First-principles data

Within revPBE, a two-dimensional structure of MoTiTe3Se (remark: doubtful: it includes the strain energy of another functional's geometry) is found to have an enthalpy of mixing from the two-dimensional end members TiMoSe4 and TiMoTe4 of the same structure type of 18.00 meV/atom.